Within r2SCAN, AgCu2PSe4 in I-42m (temperature: 300 K) is found to have a phonon frequency at which cumulative κ_lat reaches 50% of the total of 38 1/cm and a phonon frequency at which cumulative κ_lat reaches 90% of the total of 102 1/cm. Within r2SCAN, HfZrO4 in I4_1/a (temperature: 300 K) is found to have a phonon frequency at which cumulative κ_lat reaches 50% of the total of 188 1/cm and a phonon frequency at which cumulative κ_lat reaches 90% of the total of 505 1/cm. SrHgO2 in R-3m (temperature: 600 K) was studied in r2SCAN, where its phonon frequency at which cumulative κ_lat reaches 50% of the total equals 39 1/cm and its phonon frequency at which cumulative κ_lat reaches 90% of the total equals 125 1/cm. chalcopyrite GaAlAs2 (temperature: 600 K) was studied in r2SCAN, where its phonon frequency at which cumulative κ_lat reaches 50% of the total equals 44 1/cm and its phonon frequency at which cumulative κ_lat reaches 90% of the total equals 115 1/cm. Li16Ta2ON8 in R-3 (temperature: 300 K) was studied in r2SCAN, where its phonon frequency at which cumulative κ_lat reaches 50% of the total equals 65 1/cm and its phonon frequency at which cumulative κ_lat reaches 90% of the total equals 132 1/cm. KSrNb2O6F in Immm (temperature: 300 K) was studied in r2SCAN, where its phonon frequency at which cumulative κ_lat reaches 50% of the total equals 79 1/cm and its phonon frequency at which cumulative κ_lat reaches 90% of the total equals 331 1/cm. Ba2WO5 in Pnma (temperature: 300 K) was studied in r2SCAN, where its phonon frequency at which cumulative κ_lat reaches 50% of the total equals 57 1/cm and its phonon frequency at which cumulative κ_lat reaches 90% of the total equals 346 1/cm. Ca2TiSnSi2O10 in P-1 (temperature: 300 K) was studied in r2SCAN, where its phonon frequency at which cumulative κ_lat reaches 50% of the total equals 95 1/cm and its phonon frequency at which cumulative κ_lat reaches 90% of the total equals 347 1/cm. Within r2SCAN+U, KBaMnO4 in Pnma (at 300 K) is found to have a phonon frequency at which cumulative κ_lat reaches 50% of the total of 47 1/cm and a phonon frequency at which cumulative κ_lat reaches 90% of the total of 326 1/cm. Within r2SCAN, YbBi2O4Br in P4/mmm (at 300 K) is found to have a phonon frequency at which cumulative κ_lat reaches 50% of the total of 58 1/cm and a phonon frequency at which cumulative κ_lat reaches 90% of the total of 297 1/cm. C49 HfSi2 in Cmcm (at 600 K) was studied in r2SCAN, where its phonon frequency at which cumulative κ_lat reaches 50% of the total equals 78 1/cm and its phonon frequency at which cumulative κ_lat reaches 90% of the total equals 248 1/cm. Ta2Se in P4/nmm (temperature: 600 K) was studied in r2SCAN+rVV10, where its phonon frequency at which cumulative κ_lat reaches 50% of the total equals 73 1/cm and its phonon frequency at which cumulative κ_lat reaches 90% of the total equals 148 1/cm. Pr2Te4O11 in C2/c (temperature: 600 K) was studied in r2SCAN, where its phonon frequency at which cumulative κ_lat reaches 50% of the total equals 38 1/cm and its phonon frequency at which cumulative κ_lat reaches 90% of the total equals 172 1/cm. Within r2SCAN, SrCuScS3 in Cmcm (temperature: 600 K) is found to have a phonon frequency at which cumulative κ_lat reaches 50% of the total of 60 1/cm and a phonon frequency at which cumulative κ_lat reaches 90% of the total of 191 1/cm. Within r2SCAN+rVV10, Cs2Ag2TiS4 in P4_2/mcm (temperature: 300 K) is found to have a phonon frequency at which cumulative κ_lat reaches 50% of the total of 29 1/cm and a phonon frequency at which cumulative κ_lat reaches 90% of the total of 76 1/cm. Zn2Al3CrO8 in R-3m (at 300 K) was studied in r2SCAN+U, where its phonon frequency at which cumulative κ_lat reaches 50% of the total equals 92 1/cm and its phonon frequency at which cumulative κ_lat reaches 90% of the total equals 270 1/cm. Within r2SCAN, ZnAu2F8 in P21/c (at 300 K) is found to have a phonon frequency at which cumulative κ_lat reaches 50% of the total of 32 1/cm and a phonon frequency at which cumulative κ_lat reaches 90% of the total of 127 1/cm. NiTaO4 in I4_1md (temperature: 300 K) was studied in r2SCAN+U, where its phonon frequency at which cumulative κ_lat reaches 50% of the total equals 66 1/cm and its phonon frequency at which cumulative κ_lat reaches 90% of the total equals 228 1/cm. Within r2SCAN, Y3MnAlS7 in P6_3 (temperature: 300 K) is found to have a phonon frequency at which cumulative κ_lat reaches 50% of the total of 42 1/cm and a phonon frequency at which cumulative κ_lat reaches 90% of the total of 97 1/cm. BaCa4Cu2N4 in P4/ncc (at 600 K) was studied in r2SCAN, where its phonon frequency at which cumulative κ_lat reaches 50% of the total equals 51 1/cm and its phonon frequency at which cumulative κ_lat reaches 90% of the total equals 166 1/cm. Within r2SCAN+rVV10, Cu2ZnMnTe4 in I-42m (temperature: 300 K) is found to have a phonon frequency at which cumulative κ_lat reaches 50% of the total of 28 1/cm and a phonon frequency at which cumulative κ_lat reaches 90% of the total of 73 1/cm. Ge4Se3S in P-1 (at 300 K) was studied in r2SCAN+rVV10, where its phonon frequency at which cumulative κ_lat reaches 50% of the total equals 44 1/cm and its phonon frequency at which cumulative κ_lat reaches 90% of the total equals 92 1/cm. Within r2SCAN, ReTeS in F-43m (temperature: 600 K) is found to have a phonon frequency at which cumulative κ_lat reaches 50% of the total of 50 1/cm and a phonon frequency at which cumulative κ_lat reaches 90% of the total of 97 1/cm. Within r2SCAN, NdS2 in P2_1/c (temperature: 300 K) is found to have a phonon frequency at which cumulative κ_lat reaches 50% of the total of 53 1/cm and a phonon frequency at which cumulative κ_lat reaches 90% of the total of 134 1/cm.